We ran r2SCAN-D4//ωB97X-D3(BJ) on the gas-phase dissociation SiMe(OSiH3) → Si(OSiH3) + CH3 (remark: not checked against measurements) and found that its 0 K bond dissociation energy is 2.93 eV.
When the unimolecular gas-phase decomposition of Co(NH2) to Co + NH2 is calculated with r2SCAN-D4//ωB97X-D3(BJ) (remark: not checked against measurements), the 0 K bond dissociation energy is 2.78 eV.
When the gas-phase dissociation SeMe(SiH3) → SeMe + SiH3 is calculated with B2GP-PLYP-D3(BJ)//ωB97X-D3(BJ) (remark: not checked against measurements), the 0 K bond dissociation energy is 3.10 eV.
We ran PBE0-D3(BJ)//ωB97X-D3(BJ) on the gas-phase dissociation BCl3(NCMe) → BCl2(NCMe) + Cl (NCMe: acetonitrile) (remark: not checked against measurements) and found that its 0 K bond dissociation energy is 3.48 eV.
When cleavage of the SeI2–I bond in gas-phase SeI3 is calculated with ωB97M-V//ωB97X-D3(BJ) (remark: not checked against measurements), the 0 K bond dissociation energy is 0.15 eV.
When the gas-phase dissociation Mo(dmae) → Mo + dmae (dmae: 2-dimethylaminoethoxo) is calculated with r2SCAN-D4//ωB97X-D3(BJ) (remark: not checked against measurements), the 0 K bond dissociation energy is 2.99 eV.
We ran r2SCAN-D4//ωB97X-D3(BJ) on the gas-phase dissociation SnCl3(OMe) → SnCl2(OMe) + Cl (remark: not checked against measurements) and found that its 0 K bond dissociation energy is 3.47 eV.
We ran PBE0-D3(BJ)//ωB97X-D3(BJ) on the gas-phase dissociation Ru(Me-amd)2(CO) → Ru(Me-amd)(CO) + Me-amd (Me-amd: N,N'-dimethylacetamidinato) (remark: not checked against measurements) and found that its 0 K bond dissociation energy is 3.52 eV.
We ran r2SCAN-D4//ωB97X-D3(BJ) on the SiCl + NH2 dissociation channel of the isolated SiCl(NH2) molecule (remark: not checked against measurements) and found that its 0 K bond dissociation energy is 4.32 eV.
When cleavage of the CoO–Br bond in gas-phase CoOBr is calculated with PBE0-D3(BJ)//ωB97X-D3(BJ) (remark: not checked against measurements), the 0 K bond dissociation energy is 3.57 eV.
When the gas-phase dissociation GaMe2(dmp) → GaMe(dmp) + CH3 (dmp: 3-dimethylaminopropyl) is calculated with ωB97M-V//ωB97X-D3(BJ) (remark: not checked against measurements), the 0 K bond dissociation energy is 3.35 eV.
We ran B2GP-PLYP-D3(BJ)//ωB97X-D3(BJ) on the gas-phase dissociation AlMe(NMe2) → Al(NMe2) + CH3 (remark: not checked against measurements) and found that its 0 K bond dissociation energy is 1.63 eV.